DFT results

When TaMo2Cu6Al3 (Cmmm) is calculated with rev-vdW-DF2 (remark: doubtful: it includes the strain energy of another functional's geometry), the energy of mixing from TaCu2Al and MoCu2Al in the P4/mmm structure is -17.44 meV/atom.